Calculations on an O atom (of a hydroxyl; neighbours Zn at 2.04 Å (which has 4 O), In at 2.21 Å (6 O), In at 2.25 Å (6 O); H at 1.008 Å; 1.01 Å from the defect) at interstitial H (charge +1; as a hydroxyl; nearest metals In at 2.3 Å, Zn at 2.5 Å, In at 2.6 Å, In at 2.6 Å and In at 2.9 Å) in indium zinc oxide (amorphous, 1 In per 1 Zn) with LAK ΔSCF on r2SCAN geometries (remark: a learned potential made the glass; without the cell's charged background, about 0.2 eV higher per unit of positive charge) yield a core-electron binding energy shift ΔCEBE of O 1s from the O mean in the defect-free film of 1.74 eV.
Calculations on an O atom (neighbours Ga at 1.80 Å (which has 4 O), Zn at 1.90 Å (3 O), Zn at 1.93 Å (4 O); 2.47 Å from the defect) at interstitial H (charge -1; as H on metal; nearest metals Zn at 1.6 Å, Zn at 1.7 Å, Zn at 2.4 Å, Zn at 2.8 Å and Ga at 3.5 Å) in amorphous Ga-Zn oxide (Ga:Zn = 2:1) with LAK ΔSCF on r2SCAN geometries (remark: not checked against measurements; a learned potential made the glass; usually not the lowest form at this charge; includes a lasting rearrangement of the glass; without the cell's charged background, about 0.2 eV higher per unit of positive charge) yield a core-electron binding energy shift ΔCEBE of O 1s from the O mean in the defect-free film of -0.41 eV.
Calculations on an O atom (neighbours Ga at 1.85 Å (which has 4 O), In at 2.13 Å (5 O), In at 2.14 Å (5 O)) in low-density amorphous InGaZnO₄ (4.75 g/cm³) (melt-quench model no. 1, without defects) with r2SCAN ΔSCF (remark: not checked against measurements; a learned potential made the glass) yield a core-electron binding energy shift ΔCEBE of O 1s from the O mean in the defect-free film of -0.05 eV.
Calculations on an O atom (in C4H10AlO; bonded to C and Al, and to Mo of the surface) of reacted AlMe2(OiPr) (split into C4H10AlO (on Mo and O) and CH3 (on Mo)) on Mo(110) with one threefold-site O atom per two top-layer Mo atoms (2×1 periodicity) (surface concentration Γ = 0.89 nm⁻²) with RPBE ΔSCF on r2SCAN+rVV10 geometries (remark: not checked against measurements; other products may be lower) yield a core-level O 1s binding-energy shift (relative to O bonded to C and Al in gaseous AlMe2(OiPr), after adding the adsorbate-free surface's work function) of -0.12 eV.
With PBEsol ΔSCF on HSE06 geometries, we obtain for an O atom (bonded to 4 Hf at 2.17 to 2.28 Å; 1.7 Å into the amorphous HfO2 from the interface) in a stack of HfO2 on In-terminated InP(001) (remark: atoms' shifts narrowly missed their lab check; one small model of the interface) an O 1s XPS peak shift towards higher binding energy from the average position inside the amorphous HfO₂ of -0.07 eV, an initial-state O 1s CLS (vs. a-HfO₂ interior average) of 0.01 eV and an electronic relaxation contribution to the O 1s BE shift from the average over interior oxygen atoms of the amorphous HfO₂ of -0.08 eV.
Calculations on an O atom (of a hydroxyl; neighbours In at 2.25 Å (which has 5 O), In at 2.27 Å (6 O), In at 2.34 Å (6 O); H at 0.994 Å; 0.99 Å from the defect) at interstitial H (charge -1; as a hydroxyl; nearest metals Zn at 2.6 Å, In at 2.7 Å, In at 2.8 Å, Zn at 2.9 Å and Zn at 2.9 Å) in indium zinc oxide (amorphous, 1 In per 3 Zn) with LAK ΔSCF on r2SCAN geometries (remark: a learned potential made the glass; it may ionize in a larger cell; metals trap two of the electrons, and in HSE06 such forms are almost never as stable as charge +1; without the cell's charged background, about 0.2 eV higher per unit of positive charge) yield a core-electron binding energy shift ΔCEBE of O 1s from the O mean in the defect-free film of 1.39 eV.
Calculations on an interstitial oxygen atom paired with a boron-on-silicon substitution in 4H-silicon carbide (4H polytype, charge -1, on the Si site with 4 C at 1.89 to 1.90 Å, atom: O with 1 C at 1.42 Å and 1 B at 1.43 Å, part of the defect) with HSE06 ΔSCF on r2SCAN geometries (remark: such values missed their lab check) yield an O 1s core-level binding energy shift relative to substitutional O on the C site in charge state +2 of -3.07 eV.
With PBEsol ΔSCF on r2SCAN+rVV10 geometries, we obtain for an O atom (in CO; bonded to C) of reacted Mo(CO)6 (split into C5MoO5 (on Ir and O) and CO (on Ir)) on Ir(111) with a quarter monolayer of O adsorbed at fcc hollows in a (2×2) pattern (surface concentration Γ = 0.98 nm⁻²) (remark: not checked against measurements; other products may be lower) a shift in oxygen 1s binding energy, referred to the vacuum level by adding the adsorbate-free surface's work function, from that of oxygen bonded to carbon in molybdenum hexacarbonyl vapor of -3.69 eV.